| formula | symmetry | case | functional | remark | formation energy [eV/atom] |
|---|---|---|---|---|---|
| Cu₂In₃Sb₂ | C2/m, monoclinic | - | DFT (PBEsol) | - | 0.08 |
| Y3CoGaS7 | P63 | spins ferromagnetic | r2SCAN meta-GGA | - | -1.76 |
| TiRu₄Al₃ | Cmcm, orthorhombic | - | BEEF-vdW | doubtful: it includes the strain energy of another functional's geometry | -0.73 |
| B₆P₃AsSb₂ | P3m1, trigonal | - | MACE-MPA-0 (machine-learned potential) | - | 0.07 |
| MgZn₂Cl₆ | C2/m, monoclinic | - | DFT-LDA | doubtful: it includes the strain energy of another functional's geometry | -1.66 |
| WPdNi₂Ge₂ | P4mm, tetragonal | - | optB88-vdW | doubtful: it includes the strain energy of another functional's geometry | -0.07 |
| CaBiSbB2O7 | R3 | - | HSE06 hybrid DFT | - | -2.11 |
| TaMo₃Se₆Te₂ | P6̄m2, hexagonal | - | DFT-LDA | doubtful: it includes the strain energy of another functional's geometry | -0.58 |
| UAsS | I4/mmm, tetragonal | - | HSE06 hybrid DFT | doubtful | -1.62 |
| IrNi₃Au₆Al₂ | P3m1, trigonal | - | HSE06 hybrid DFT | doubtful: it includes the strain energy of another functional's geometry | 0.00 |
| Sn4Zn4Te3Se5 | Cmm2 | Cmm2 order with 42% unlike pairs | rev-vdW-DF2 | - | -0.36 |
| MgMn₂Sn₂O₅ | Cm, monoclinic | - | r2SCAN meta-GGA | not the ground state; doubtful: it includes the strain energy of another functional's geometry | -1.75 |